Task: estimate the HSE result for a Sb atom occupying a Ge lattice site (Sb_Ge) (site 1 of 5) in Sn5Ge5Si2 [P3m1] (1 out of 15) (remark: doubtful: it includes the strain energy of another functional's geometry).
Answer: ΔE_sub 0.8 eV

Task: estimate the HSE result for a Cr atom occupying a Sn lattice site (Cr_Sn) in L12 Pd3Sn [Pm-3m] (1 out of 8) (remark: doubtful: it includes the strain energy of another functional's geometry).
Answer: ΔE_sub 1.7 eV

Task: estimate the r²SCAN result for a Hg atom occupying a Ga lattice site (Hg_Ga) in Cu2Ga2S3Te [C2] (1 out of 8).
Answer: ΔE_sub 1.6 eV

Task: estimate the r²SCAN result for Bi substituting for Ta in a sheet of TaTe2 (1 in 12).
Answer: ΔE_sub 1.5 eV

Q: What does PET-OMAD-S (machine-learned potential) give for an As atom occupying a N lattice site (As_N) in Ba2PdCuN [P4/mmm] (1 out of 6)?
A: The ΔE_sub is 0.7 eV.

Task: estimate the PET-OMat-S (machine-learned potential) result for an In atom occupying a Si lattice site (In_Si) (site 4 of 7) in GeSi7C7Sn [P3m1] (1 out of 21).
Answer: ΔE_sub 0.9 eV

Q: What does GGA-PBEsol give for a P atom occupying a Pd lattice site (P_Pd) in NiAs-type palladium monotelluride (1 out of 16)?
A: The ΔE_sub is 1.6 eV.

Task: estimate the GGA-PBEsol result for an Al atom occupying a Si lattice site (Al_Si) (next to 2 Hf, 2 Mo and 2 Pt) in HfMoPt4Si6 [Pm] (1 out of 12).
Answer: ΔE_sub 0.7 eV

Task: estimate the r²SCAN result for a Bi atom occupying a Ge lattice site (Bi_Ge) (9-fold site) in Ca5Ge3H [Fmmm] (1 out of 12).
Answer: ΔE_sub -0.5 eV

Task: estimate the GGA-PBEsol result for a Ge atom occupying an Al lattice site (Ge_Al) (site 2 of 3) in In5Al3As8 [Cm] (1 out of 6).
Answer: ΔE_sub 1.4 eV

Q: What does HSE give for a Zn atom occupying a Sc lattice site (Zn_Sc) in AlB2-type scandium diboride [P6/mmm] (1 out of 8)?
A: The ΔE_sub is 3.6 eV.

Q: What does r²SCAN give for a Se atom occupying a Br lattice site (Se_Br) (site 1 of 2) in Sc4BBr3Cl2 [P-1] (1 out of 9)?
A: The ΔE_sub is 0.1 eV.

Task: estimate the r²SCAN result for a Sn atom occupying a Rh lattice site (Sn_Rh) in VRh3 [Pm-3m] (1 out of 24).
Answer: ΔE_sub 0.2 eV

Q: What does r²SCAN give for a Se atom occupying an O lattice site (Se_O) (site 1 of 3) in magnesium orthovanadate (Mg3V2O8) [Cmce] (1 out of 16)?
A: The ΔE_sub is 5.4 eV.

Q: What does HSE give for a Co atom occupying a Ti lattice site (Co_Ti) in 1T-titanium(IV) sulfide (1 out of 9) (remark: doubtful: it includes the strain energy of another functional's geometry)?
A: The ΔE_sub is 4.2 eV.

Q: What does GGA-PBEsol give for an Os atom occupying a Fe lattice site (Os_Fe) in Ba3RuFe2O9 [P-3m1] (1 out of 4) (remark: doubtful)?
A: The ΔE_sub is 0.1 eV.

Q: What does GGA-PBEsol give for a Sr atom occupying a Ca lattice site (Sr_Ca) in CaNi3Si2 [P6/mmm] (1 out of 6)?
A: The ΔE_sub is 0.6 eV.

Task: estimate the r2SCAN+D3(BJ)-ATM result for an O atom occupying a S lattice site (O_S) in InSbS [C2/m] (1 out of 12).
Answer: ΔE_sub -0.9 eV

Task: estimate the PET-OMAD-S (machine-learned potential) result for an Ag atom occupying an Ir lattice site (Ag_Ir) in IrPd3Al4 [R3] (1 out of 4).
Answer: ΔE_sub 1.2 eV

Task: estimate the SevenNet-l3i5 (machine-learned potential) result for an Al atom occupying a Ga lattice site (Al_Ga) in FeNiGa2 [P4/mmm] (1 out of 16).
Answer: ΔE_sub -0.6 eV

Q: What does rev-vdW-DF2 give for a Ta atom occupying a W lattice site (Ta_W) in WCrCo2 [P4/mmm] (1 out of 8) (remark: doubtful: it includes the strain energy of another functional's geometry)?
A: The ΔE_sub is -0.4 eV.

Q: What does GGA-PBEsol give for a K atom occupying a La lattice site (K_La) in tetragonal lanthanum vanadate (1 out of 6)?
A: The ΔE_sub is 10.0 eV.

Task: estimate the HSE result for a Ru atom occupying a Mo lattice site (Ru_Mo) in TaWMoN3 [P3] (1 out of 6) (remark: doubtful: it includes the strain energy of another functional's geometry).
Answer: ΔE_sub -0.4 eV

Q: What does r²SCAN give for a Cr atom occupying a vanadium lattice site (Cr_V) in VNi3Se4 [P-43m] (1 out of 4) (remark: doubtful: the cells may be in different spin or electronic states, so their differences needn't come from the stated change)?
A: The ΔE_sub is 0.5 eV.